Computed values

Formula & Symmetry & Method & Remark & Total magnetic moment per atom [μB per atom] \\
\hline
CsGaS$_{2}$-mC16 & - & hybrid DFT (HSE06) & - & 0.00 \\
Ag$_{2}$RaS$_{4}$Si & P3$_{1}$21 & hybrid DFT (HSE06) & - & 0.00 \\
N$_{2}$Pb$_{2}$Zr$_{3}$ & R$\bar{3}$m & DFT (r2SCAN) & - & 0.00 \\
AgCl$_{2}$Li & R$\bar{3}$m & DFT (r2SCAN) & - & 0.00 \\
B$_{3}$LiO$_{9}$SiSr$_{2}$ & P6$_{3}$/m & DFT (r2SCAN) & - & 0.00 \\
Fe$_{6}$InNPt & I$\bar{4}$m2 & DFT (r2SCAN) & the magnetic order is undecided & 0.00 \\
CoIr$_{4}$ & I4/m & DFT (r2SCAN) & the magnetic order is undecided & 0.00 \\
K$_{2}$NiO$_{2}$ & I4/mmm & DFT (r2SCAN) & - & 0.00 \\
BeCa$_{7}$Mn$_{8}$O$_{48}$Te$_{8}$ & P3 & hybrid DFT (HSE06) & the magnetic order is undecided & 0.00 \\
FeCr7N8 & P2/m & DFT (r2SCAN) & - & 0.00 \\
O$_{5}$SeTe & P$\bar{1}$ & r2SCAN+D4 & - & 0.00 \\
BeIr & P$\bar{6}$m2 & DFT (r2SCAN) & - & 0.00 \\